Simulation summary

We ran PET-OMat-S (machine-learned potential) on CaAgGa3 [I-4m2] and found that its polycrystalline shear modulus in the Voigt-Reuss-Hill approximation is 25.05 GPa, its aggregate Young's modulus Y (VRH) is 65.07 GPa, its C11 is 81.75 GPa, its C12 is 29.84 GPa, its C13 is 41.94 GPa and its C33 is 100.8 GPa.
We ran PET-OMat-S (machine-learned potential) on ZnNiP [F-43m, #216] and found that its polycrystalline shear modulus in the Voigt-Reuss-Hill approximation is 28.60 GPa, its aggregate Young's modulus Y (VRH) is 79.26 GPa, its C11 is 142.8 GPa, its C12 is 101.7 GPa, its C44 is 35.73 GPa and its VRH Poisson's ratio is 0.386.
When Ge3Si2C [P3m1, #156] is calculated with PET-OMat-S (machine-learned potential), the polycrystalline shear modulus in the Voigt-Reuss-Hill approximation is 52.21 GPa, the aggregate Young's modulus Y (VRH) is 129.2 GPa, the C11 is 147.1 GPa, the C12 is 46.25 GPa, the C13 is 40.99 GPa and the C33 is 189.6 GPa.
When MgHgZnSSe2 [Cc, #9] is calculated with DFT-PBEsol, the polycrystalline shear modulus in the Voigt-Reuss-Hill approximation is 18.94 GPa, the aggregate Young's modulus Y (VRH) is 51.13 GPa, the highest zone-center phonon frequency of the computed cell is 338.8 1/cm, the alloy formation enthalpy from the Imm2 parent compounds Mg2ZnSSe2 and Hg2ZnSSe2 is 1.102 meV atom⁻¹, the VRH Poisson's ratio is 0.350 and the longitudinal wave velocity of the polycrystalline aggregate is 3.876 km s⁻¹.